First-principles data

The Al_Zr–Ta_Hf center in HZO (Pc, no. 7) (polar orthorhombic phase, Hf and Zr in alternate (001) planes, charge +1, spin 1/2, about C1 symmetry, nucleus: Hf with 7 O at 2.01 to 2.32 Å, 2.32 Å from the atom with the most spin) was studied in HSE06 hybrid DFT (remark: a lower, rearranged state exists), where its net spin within the atom's Voronoi cell equals -0.007 electrons and its integrated d spin density inside the atomic PAW sphere equals -0.006 electrons. Within HISS, W on Hf's site near the interface of amorphous HfO2 on amorphous SiO2 (0.3 Å into the amorphous HfO2 from interface 2, at a site bonded to 7 O) (remark: one site in one model; not converged with the cell's size; the same calculation in HSE06 missed its lab check) is found to have a defect level (+2/+1) above EV of a-HfO2 of 2.87 eV and a defect level (+1/0) above EV of a-HfO2 of 3.62 eV. Within PW6B95-D3(BJ)//ωB97X-D3(BJ), Nb(N(CH3)2)5(g) + OH(g) → Nb(CH3NCH2)(N(CH3)2)4(g) + H2O(g) (remark: the same calculation in ωB97M-V missed its lab check on transition metals' reaction enthalpies) is found to have a ΔH_rxn at 298 K of -166.0 kJ mol⁻¹. an unsupported (001) nanosheet comprising 6 cationic layers of m-HfO2 (P21/c) (2×1 cell, bare, doped with 1 Ca for Hf and 1 O vacancy per 53 Å² cell, dopants in the outermost cation layer) was studied in LDA on r²SCAN+rVV10 geometries (remark: the same calculation in r2SCAN+rVV10 missed its lab check), where its E_seg(Ca) vs. slab center, negative means segregation is favored equals -2.892 eV per Ca.